Calculated properties

| crystal | space group | system | theory | result |
|---|---|---|---|---|
| Fe₇O₈ (iron oxide) | R3̄m | - | DFT (r2SCAN) | N(E) within ~0.4 eV of EF 0.606 states/eV per atom; spin polarisation near the Fermi level -27.07 %; maximum atom-resolved spin moment 3.886 μ_B |
| La₂NiTi₃O₁₀ (lanthanum nickel titanium oxide) | I4̄m2 | (110) plane strained biaxially by +3%, remaining dimensions unchanged | DFT-PBE | N(E) within ~0.4 eV of EF 0.208 states/eV per atom |